Simulation summary

According to r2SCAN meta-GGA, orthorhombic Ga2CoFe5 (Pbam) has an electron occupation of the 3d subshell per iron atom of 6.7, an occupied Fe 3d band center relative to the Fermi level of -2.84 eV, an electron occupation of the 3d subshell per cobalt atom of 7.7, an occupied Co 3d band center relative to the Fermi level of -2.84 eV, an electron occupation of the 4s subshell per gallium atom of 1.3 and an occupied Ga 4s band center relative to the Fermi level of -7.70 eV.

At the r2SCAN meta-GGA level, RbNdW2O8 (C2/c) shows an electron occupation of the 4p subshell per rubidium atom of 6.0, a barycentre of the filled part of the Rb 4p band referenced to the valence band edge E_v of -8.17 eV, an electron occupation of the 5d subshell per neodymium atom of 1.1, a barycentre of the filled part of the Nd 5d band referenced to the valence band edge E_v of -2.51 eV, an electron occupation of the 5d subshell per tungsten atom of 3.1 and a barycentre of the filled part of the W 5d band referenced to the valence band edge E_v of -3.66 eV.

According to r2SCAN meta-GGA, orthorhombic ordered AgTe0.5Se1.5 (Immm) has an electron occupation of the 4d subshell per silver atom of 9.8, an occupied Ag 4d band center relative to the Fermi level of -3.86 eV, an electron occupation of the 5s subshell per tellurium atom of 1.9, an occupied Te 5s band center relative to the Fermi level of -11.88 eV, an electron occupation of the 5p subshell per tellurium atom of 3.4 and an electron occupation of the 4p subshell per selenium atom of 4.6.

According to r2SCAN meta-GGA, triclinic GdLa5N6 (P1) has an electron occupation of the 5d subshell per lanthanum atom of 1.5, a barycentre of the filled part of the La 5d band referenced to the valence band edge E_v of -1.77 eV, an electron occupation of the 4f subshell per lanthanum atom of 0.2, a barycentre of the filled part of the La 4f band referenced to the valence band edge E_v of -1.29 eV, an electron occupation of the 5d subshell per gadolinium atom of 1.5 and a barycentre of the filled part of the Gd 5d band referenced to the valence band edge E_v of -1.70 eV.

According to r2SCAN meta-GGA, monoclinic SnInAu2 (Pm) has an electron occupation of the 5s subshell per tin atom of 1.7, an occupied Sn 5s band center relative to the Fermi level of -7.04 eV, an electron occupation of the 5p subshell per tin atom of 2.5 and an occupied Sn 5p band center relative to the Fermi level of -3.70 eV.

At the r2SCAN+rVV10 level, monoclinic SnY4Sb2Se (P2/m) shows an electron occupation of the 4d subshell per yttrium atom of 2.0, an occupied Y 4d band center relative to the Fermi level of -2.57 eV, an electron occupation of the 5s subshell per tin atom of 1.4, an occupied Sn 5s band center relative to the Fermi level of -7.11 eV, an electron occupation of the 5p subshell per tin atom of 3.2 and an occupied Sn 5p band center relative to the Fermi level of -1.45 eV.

According to r2SCAN meta-GGA, orthorhombic SnIn2S4 (Pnma) has an electron occupation of the 3p subshell per sulfur atom of 4.6 and a barycentre of the filled part of the S 3p band referenced to the valence band edge E_v of -3.01 eV.

At the r2SCAN meta-GGA level, orthorhombic Cu2Pt3Pd (Fddd) shows an electron occupation of the 4d subshell per palladium atom of 9.4, an occupied Pd 4d band center relative to the Fermi level of -2.59 eV, an electron occupation of the 5d subshell per platinum atom of 9.0, an occupied Pt 5d band center relative to the Fermi level of -3.35 eV, an electron occupation of the 3d subshell per copper atom of 9.8 and an occupied Cu 3d band center relative to the Fermi level of -2.19 eV.

According to r2SCAN meta-GGA, TiCo4Ir (F-43m) has an electron occupation of the 3d subshell per titanium atom of 3.0, an occupied Ti 3d band center relative to the Fermi level of -2.34 eV, an electron occupation of the 3d subshell per cobalt atom of 7.7, an occupied Co 3d band center relative to the Fermi level of -3.16 eV, an electron occupation of the 5d subshell per iridium atom of 8.1 and an occupied Ir 5d band center relative to the Fermi level of -3.24 eV.

According to r2SCAN meta-GGA, CoPS (Pbca) has an electron occupation of the 3d subshell per cobalt atom of 7.9, a barycentre of the filled part of the Co 3d band referenced to the valence band edge E_v of -1.79 eV, an electron occupation of the 3p subshell per phosphorus atom of 3.4, a barycentre of the filled part of the P 3p band referenced to the valence band edge E_v of -3.98 eV, an electron occupation of the 3p subshell per sulfur atom of 4.4 and a barycentre of the filled part of the S 3p band referenced to the valence band edge E_v of -4.41 eV.

At the r2SCAN meta-GGA level, cubic InAgMg3 (Pm-3m) shows an electron occupation of the 4d subshell per silver atom of 9.9, an occupied Ag 4d band center relative to the Fermi level of -5.48 eV, an electron occupation of the 5s subshell per indium atom of 1.7, an occupied In 5s band center relative to the Fermi level of -5.79 eV, an electron occupation of the 5p subshell per indium atom of 3.6 and an occupied In 5p band center relative to the Fermi level of -2.71 eV.

At the r2SCAN meta-GGA level, orthorhombic Sn3Zn3La2 (Pmmm) shows an electron occupation of the 5s subshell per tin atom of 1.5, an occupied Sn 5s band center relative to the Fermi level of -7.14 eV, an electron occupation of the 5p subshell per tin atom of 2.8 and an occupied Sn 5p band center relative to the Fermi level of -2.41 eV.

At the r2SCAN meta-GGA level, orthorhombic Zn8Au2Mn (Immm) shows an electron occupation of the 3d subshell per manganese atom of 5.9, an occupied Mn 3d band center relative to the Fermi level of -2.93 eV, an electron occupation of the 5d subshell per gold atom of 9.8, an occupied Au 5d band center relative to the Fermi level of -5.46 eV, an electron occupation of the 3d subshell per zinc atom of 10 and an occupied Zn 3d band center relative to the Fermi level of -7.79 eV.

At the r2SCAN meta-GGA level, hexagonal Sn3La (P63/mmc) shows an electron occupation of the 5p subshell per tin atom of 2.4 and an occupied Sn 5p band center relative to the Fermi level of -2.88 eV.

According to r2SCAN+rVV10, monoclinic C2H2F3KO4S (P21/c) has an electron occupation of the 3p subshell per potassium atom of 6.0, a barycentre of the filled part of the K 3p band referenced to the valence band edge E_v of -10.58 eV, an electron occupation of the 1s subshell per hydrogen atom of 0.7, a barycentre of the filled part of the H 1s band referenced to the valence band edge E_v of -4.88 eV, an electron occupation of the 2p subshell per carbon atom of 2.1 and a barycentre of the filled part of the C 2p band referenced to the valence band edge E_v of -6.04 eV.

According to r2SCAN meta-GGA, tetragonal SnGa4 (I4/mmm) has an electron occupation of the 5p subshell per tin atom of 1.8 and an occupied Sn 5p band center relative to the Fermi level of -2.93 eV.

At the r2SCAN+rVV10 level, orthorhombic Cu2BaTe2 (Pnma) shows an electron occupation of the 5p subshell per tellurium atom of 5.1 and a barycentre of the filled part of the Te 5p band referenced to the valence band edge E_v of -3.45 eV.

At the r2SCAN meta-GGA level, Nb4AlSnC2 (P-6m2) shows an electron occupation of the 4d subshell per niobium atom of 4.2, an occupied Nb 4d band center relative to the Fermi level of -3.23 eV, an electron occupation of the 3p subshell per aluminum atom of 2.1, an occupied Al 3p band center relative to the Fermi level of -2.91 eV, an electron occupation of the 5s subshell per tin atom of 1.3 and an occupied Sn 5s band center relative to the Fermi level of -8.20 eV.

According to r2SCAN meta-GGA, L21 InAu2Ce has an electron occupation of the 5s subshell per indium atom of 1.3, an occupied In 5s band center relative to the Fermi level of -5.46 eV, an electron occupation of the 5p subshell per indium atom of 2.2 and an occupied In 5p band center relative to the Fermi level of -2.63 eV.

According to r2SCAN+rVV10, triclinic (H3O)C2O2Cl2F·5H2O (P-1) has an electron occupation of the 2p subshell per carbon atom of 1.9, a barycentre of the filled part of the C 2p band referenced to the valence band edge E_v of -5.97 eV, an electron occupation of the 1s subshell per hydrogen atom of 0.4, a barycentre of the filled part of the H 1s band referenced to the valence band edge E_v of -6.55 eV, an electron occupation of the 2p subshell per oxygen atom of 4.9 and a barycentre of the filled part of the O 2p band referenced to the valence band edge E_v of -3.22 eV.

At the r2SCAN meta-GGA level, orthorhombic PtRhTa (Imm2) shows an electron occupation of the 5d subshell per tantalum atom of 3.8, an occupied Ta 5d band center relative to the Fermi level of -3.01 eV, an electron occupation of the 4d subshell per rhodium atom of 8.3, an occupied Rh 4d band center relative to the Fermi level of -2.62 eV, an electron occupation of the 5d subshell per platinum atom of 8.9 and an occupied Pt 5d band center relative to the Fermi level of -3.86 eV.

At the r2SCAN meta-GGA level, monoclinic ReKCs4O6 (C2/m) shows an electron occupation of the 5p subshell per cesium atom of 5.9, a barycentre of the filled part of the Cs 5p band referenced to the valence band edge E_v of -7.77 eV, an electron occupation of the 3p subshell per potassium atom of 6.0, a barycentre of the filled part of the K 3p band referenced to the valence band edge E_v of -13.28 eV, an electron occupation of the 5d subshell per rhenium atom of 3.8 and a barycentre of the filled part of the Re 5d band referenced to the valence band edge E_v of -4.11 eV.

According to r2SCAN meta-GGA, tetragonal AmCmV2O8 (I-4m2) has a number of electrons in occupied 5f states per curium atom of 7.1, an occupied Cm 5f band center relative to the VBM of -1.74 eV, an electron occupation of the 3d subshell per vanadium atom of 2.9, a barycentre of the filled part of the V 3d band referenced to the valence band edge E_v of -4.93 eV, an electron occupation of the 2p subshell per oxygen atom of 4.7 and a barycentre of the filled part of the O 2p band referenced to the valence band edge E_v of -3.94 eV.

At the r2SCAN meta-GGA level, hexagonal Ag3Y3Ge2Si (P-62m) shows an electron occupation of the 4d subshell per yttrium atom of 2.1, an occupied Y 4d band center relative to the Fermi level of -2.62 eV, an electron occupation of the 4d subshell per silver atom of 9.7, an occupied Ag 4d band center relative to the Fermi level of -5.36 eV, an electron occupation of the 4s subshell per germanium atom of 1.4 and an occupied Ge 4s band center relative to the Fermi level of -8.90 eV.

At the r2SCAN+U level, monoclinic Mn4LaSr3O10 (Pm) shows an electron occupation of the 2p subshell per oxygen atom of 5.1 and an occupied O 2p band center relative to the Fermi level of -4.12 eV.

At the r2SCAN+rVV10 level, trigonal Cd2BaCs3Cl9 (P-3m1) shows an electron occupation of the 5p subshell per cesium atom of 6.0, a barycentre of the filled part of the Cs 5p band referenced to the valence band edge E_v of -6.09 eV, an electron occupation of the 5p subshell per barium atom of 6.0, a barycentre of the filled part of the Ba 5p band referenced to the valence band edge E_v of -10.32 eV, an electron occupation of the 4d subshell per cadmium atom of 10 and a barycentre of the filled part of the Cd 4d band referenced to the valence band edge E_v of -6.39 eV.

At the r2SCAN+rVV10 level, monoclinic NbNaCl6 (P21/c) shows an electron occupation of the 4d subshell per niobium atom of 3.4, an electron occupation of the 3p subshell per chlorine atom of 5.3 and a barycentre of the filled part of the Cl 3p band referenced to the valence band edge E_v of -1.55 eV.

According to r2SCAN+U, monoclinic Fe2AgF8 (C2/m) has an electron occupation of the 4d subshell per silver atom of 9.3, a barycentre of the filled part of the Ag 4d band referenced to the valence band edge E_v of -1.97 eV, an electron occupation of the 3d subshell per iron atom of 5.5, a barycentre of the filled part of the Fe 3d band referenced to the valence band edge E_v of -5.76 eV, an electron occupation of the 2p subshell per fluorine atom of 5.7 and a barycentre of the filled part of the F 2p band referenced to the valence band edge E_v of -2.91 eV.

According to r2SCAN+U, CeCo2CmO6 (P21) has an electron occupation of the 5d subshell per cerium atom of 1.4, a barycentre of the filled part of the Ce 5d band referenced to the valence band edge E_v of -3.86 eV, an electron occupation of the 4f subshell per cerium atom of 0.8, a barycentre of the filled part of the Ce 4f band referenced to the valence band edge E_v of -2.07 eV, an electron occupation of the 3d subshell per cobalt atom of 7.0 and a barycentre of the filled part of the Co 3d band referenced to the valence band edge E_v of -3.77 eV.

At the r2SCAN meta-GGA level, orthorhombic Au4Pt3Ca2 (Fmmm) shows an electron occupation of the 5d subshell per platinum atom of 9.2, an occupied Pt 5d band center relative to the Fermi level of -3.04 eV, an electron occupation of the 5d subshell per gold atom of 9.8 and an occupied Au 5d band center relative to the Fermi level of -4.27 eV.

At the r2SCAN+rVV10 level, triclinic C20H18CdN8O10 (P-1) shows an electron occupation of the 2p subshell per nitrogen atom of 3.6, a barycentre of the filled part of the N 2p band referenced to the valence band edge E_v of -4.11 eV, an electron occupation of the 1s subshell per hydrogen atom of 0.5 and a barycentre of the filled part of the H 1s band referenced to the valence band edge E_v of -6.27 eV.

According to r2SCAN meta-GGA, monoclinic Mo3Lu2O12 (C2/c) has an electron occupation of the 5d subshell per lutetium atom of 1.1, a barycentre of the filled part of the Lu 5d band referenced to the valence band edge E_v of -3.05 eV, an electron occupation of the 4f subshell per lutetium atom of 14, a barycentre of the filled part of the Lu 4f band referenced to the valence band edge E_v of -1.73 eV, an electron occupation of the 4d subshell per molybdenum atom of 3.4 and a barycentre of the filled part of the Mo 4d band referenced to the valence band edge E_v of -3.95 eV.